the reaction Al(N(CH3)2)2F* → Al(N(CH3)2)F* + N(CH3)2* on Al/Ir-terminated IrAl(110) by RPBE//rev-vdW-DF2 → activation energy (Ea) relative to the adsorbed reactant state 0.83 eV, transition-state energy referenced to the vapor-phase reactant -0.59 eV